DFT results

Task: estimate the r2SCAN meta-GGA result for rhombohedral PbHf(BO3)2 (R-3, No. 148).
Answer: total (electronic + ionic) dielectric constant 21.4